Simulation summary

Cr1 Fe2 V1 in F-43m was studied in DFT (PBEsol) (remark: doubtful), where its Fermi-surface average of vF equals 2.045 10⁵ m/s.

Ga5 Mn1 Sc6 (001) in Immm (6.9 Å film) was studied in HSE06 hybrid DFT, where its calculated electronic band gap equals 0.0 eV.

Within HISS, the (110) surface of Mg2C in Fm-3m (7.7 Å film) is found to have a CBM depth below vacuum of 3.1 eV.

Within r2SCAN meta-GGA, substitutional Ga on the Al site (next to 3 Ag and 9 Al) in Ag1 Al2 Cu1 in P3m1 (1 in 18) is found to have a substitution energy E_sub of 0.2 eV.

Within r2SCAN meta-GGA, Al2 B1 Ga1 P4 (11-20) in P3m1 (3.7 Å film) is found to have an ionization potential (IP) of 5.5 eV.

Within DFT (PBEsol), La1 P1 Pt2 Sn1 in P4/nmm is found to have an atomic volume of 20 Å³/atom.

A neutral vacancy on the Ni sublattice in Co1 Cu2 Ni1 in R3m (36-atom cell) was studied in SOGGA, where its DOS within ~0.4 eV of EF equals 0.884 states/eV per atom, its DOS spin polarization near EF equals -57.59 %, its total spin moment per cell equals 19.3 μ_B and its largest local spin magnetic moment μ_spin equals 1.693 μ_B.

Within BEEF-vdW, La2WN4 in Fddd (remark: doubtful: it includes the strain energy of another functional's geometry) is found to have a formation energy from the elements of -1.2 eV per atom.

A (101)-oriented film of Ag1 Sr2 (about 10 Å thick, with Ba for the outermost Sr) was studied in DFT (PBEsol), where its electron work function equals 2.4 eV.

Substitutional Ag on the Ru site (next to 8 Al, 2 Co, 1 Ni and 3 Ru) in Al6 Co1 Ni2 Ru3 in Amm2 (1 in 6) was studied in DFT (PBEsol), where its DOS within ~0.4 eV of EF equals 0.393 states/eV per atom.

Within DFT (PBEsol), SrAuGa2Sn in Imm2 is found to have a DOS within ~0.2 eV of EF of 0.309 states/eV per atom.

Na2Li2CaBi2 in R-3m was studied in HSE12, where its calculated minimum direct band gap equals 1.123 eV.

Substitutional Si on the Ge site in As1 Ge2 La4 in I-42d (1 in 8) was studied in DFT (PBEsol), where its DOS within ~0.4 eV of EF equals 0.703 states/eV per atom.

Within GW (G₀W₀@r2SCAN), delafossite LaCuO2 in R-3m is found to have a median of the optical transition energies of 7.553 eV.

Al3GaTe10 in P1 was studied in r2SCAN+D3(BJ), where its formation energy referenced to the C2/m phases of Al2Te5 and Ga2Te5 equals 0.732 meV per atom.

As2 Pd3 (010) in Ibam (5.1 Å film) was studied in r2SCAN meta-GGA, where its electron work function equals 4.4 eV.